DFT results

Pb6S2TeSe3 (No. 5) by BEEF-vdW (remark: doubtful: it includes the strain energy of another functional's geometry) → mixing enthalpy with respect to C2/m Pb3SSe2 and C2/m Pb3STe2 5.891 meV/atom
Pb6S2Te3Se (No. 5) by r2SCAN meta-GGA (remark: doubtful: the cell and its end members may not have kept one structure) → mixing enthalpy with respect to C2/m Pb3SSe2 and C2/m Pb3STe2 6.245 meV/atom